Computed values

Formula; Space group; Case; Method; Calculated minimum direct band gap [eV]; experiment
beta-As₂Mg₃; P3̄m1, No. 164; (101̄0) plane strained biaxially by +2%, remaining dimensions unchanged; GW (G0W0 from PBE); 1.455; unstrained As2Mg3 (cubic, Ia-3): band gap 2.6 eV